Within HSE06, a Cd_Cl^{0} center in trigonal TlCdCrCl6 (space group P312) (27-site supercell) is found to have a theoretical widest DOS gap near the Fermi level EF of 2.117 eV, a theoretical gap between the highest occupied and lowest unoccupied levels of 2.117 eV, a total spin moment per cell of 10 Bohr magnetons and a largest local spin magnetic moment μ_spin of 3.574 Bohr magnetons.
A Cu_Si center in tetragonal Sr2Ir2GaSi (space group P4mm) (substituted fraction x = 1/4) was studied in r2SCAN, where its average DOS within approximately ±0.4 eV of the Fermi level equals 0.377 states/eV per atom.
Within r2SCAN-L, a Te_As center in monoclinic InAsS (space group P21/m) (substituted fraction x = 1/8) (remark: doubtful: it includes the strain energy of another functional's geometry) is found to have a substitution energy E_sub of 0.36 eV.
Within PBEsol, the (010) surface of Pt3Si (space group C2/m) (3.9 Å film) is found to have an average DOS within approximately ±0.2 eV of the Fermi level of 0.726 states/eV per atom.
Within HSE06, a v_C^{0} center (next to 6 Zr) in trigonal Zr3NbGa2C2 (space group P3m1) (32-atom cell, μi = μi(pure element)) (remark: doubtful: it includes the strain energy of another functional's geometry) is found to have a formation energy of 3.27 eV.
monoclinic SrCa3Ir2Au2In8 (space group Cm) was studied in HSE06, where its theoretical energy gap equals 0.00 eV.
Within HSE06, K2NiF4-type Ca2SiO4(001) surface (5.8 Å slab) is found to have a conduction band minimum below the vacuum level of 0.79 eV.
rhombohedral Ta3W(0001) surface (space group R-3m) (4.7 Å slab) was studied in PBEsol, where its average DOS within approximately ±0.2 eV of the Fermi level equals 1.079 states/eV per atom.
Within PBEsol+DMFT, a Fe_Cu center in tetragonal YZrCu4Si4 (space group P4/mmm) (25% Fe doping) is found to have a maximum long-time d-shell magnetic moment in the paramagnetic phase of 0.881 Bohr magnetons and a max. d-shell μ_inst of 1.814 Bohr magnetons.
Within HSE06, a Rh_Ga^{0} center (5-fold site) in tetragonal La2Rh4Ga3Al (space group P-4m2) (30-atom cell, μi = μi(pure element)) (remark: doubtful: it includes the strain energy of another functional's geometry) is found to have a formation energy of 1.67 eV.
Within HSE06, the (100) surface of Ga2BAs2Sb (space group Imm2) (9.7 Å film) is found to have a conduction band minimum below the vacuum level of 4.06 eV.
A Ga_Si center in cubic CaPtSi (space group P213) (substituted fraction x = 1/16) was studied in PBEsol, where its average DOS within approximately ±0.4 eV of the Fermi level equals 0.315 states/eV per atom.
rhombohedral ZrTaCo3Ni (space group R3m) was studied in PET-OMat-S (machine-learned potential), where its formation energy equals -0.27 eV/atom.
Within vdW-DF, monoclinic FeAsO4(001) surface (11.0 Å slab) (remark: not the ground state) is found to have a conduction band minimum below the vacuum level of 5.86 eV.
A Te_At center in monoclinic BiSAt (space group P21/m) (substituted fraction x = 1/8) was studied in mBEEF, where its total spin moment per cell equals 0.997 Bohr magnetons and its largest local spin magnetic moment μ_spin equals 0.247 Bohr magnetons.
Within HSE06, a Pb_Bi center in cubic Ba2SnBiO6 (space group Fm-3m) (substituted fraction x = 1/4) is found to have an average DOS within approximately ±0.4 eV of the Fermi level of 0.080 states/eV per atom.